Formula & System & Method & Remark & Result \\
\hline
SiO$_2$/Si$_{0.5}$Ge$_{0.5}$(001) strained to Si & Si dangling bond (backed by two Si and one Ge, a centre of the Pb family) near the interface, 0.9 Å into the Si0.5Ge0.5 from interface 1, total charge 0, reaction: Si• + HCl → Si-Cl + H & r²SCAN & one path at one site in one model; the released atom ends up bonded, not free; not checked against measurements & E$_{IS}$ relative to neutral DB + HCl(g) 0.35 eV \\
three-coordinated Si defect (2 × Si, 1 × O neighbors) near the interface of Si(001) with Al$_2$O$_3$ & 0.6 Å into the Si from interface 2, the lower (001) face of Si against Al2O3, total charge 0, reaction: Si• + HCl → Si-Cl + H & HSE06 & one path at one site in one model; the released atom ends up bonded, not free; an end point may not be fully relaxed; not checked against measurements & E$_{IS}$ relative to neutral DB + HCl(g) 0.88 eV; final-state energy on the reaction path, measured from the unreacted neutral dangling bond and isolated HCl -0.27 eV \\
Ge dangling bond, two Ge and one Si backbonds, near the SiO$_2$/Si$_{0.25}$Ge$_{0.75}$(001) interface with relaxed Si$_{0.25}$Ge$_{0.75}$ & 0.5 Å into the Si0.25Ge0.75 from interface 2, total charge 0, reaction: Ge• + HCl → Ge-Cl + H & HISS & one path at one site in one model; the released atom ends up bonded, not free; an end point may not be fully relaxed; the path dips below its start; the reactants have a lower arrangement; not checked against measurements & E$_{IS}$ relative to neutral DB + HCl(g) 0.77 eV \\
an In dangling bond (backed by two P and one O) near the interface of Al2O3 on In-terminated InP(001) & 0.5 Å into the InP from interface 1, the upper cation-terminated (001) face of InP against Al2O3, total charge 0, reaction: In• + HCl → In-Cl + H & HSE06 & one path at one site in one model; the released atom ends up bonded, not free; not checked against measurements & E$_{IS}$ relative to neutral DB + HCl(g) 0.06 eV \\
a Si dangling bond (backed by three C) near the interface of nitrided SiO2 on the polar faces of 4H-SiC & 0.7 Å into the 4H-SiC from interface 1, the Si face, (0001), of 4H-SiC against nitrided SiO2, total charge 0, reaction: Si• + HCl → Si-Cl + H & r²SCAN & one path at one site in one model; not checked against measurements & E$_{IS}$ relative to neutral DB + HCl(g) 0.72 eV; energy at the top of the minimum-energy path relative to the unreacted neutral dangling bond and isolated HCl 0.88 eV; final-state energy on the reaction path, measured from the unreacted neutral dangling bond and isolated HCl 0.28 eV; reaction energy at infinite separation of reactants and products 0.27 eV \\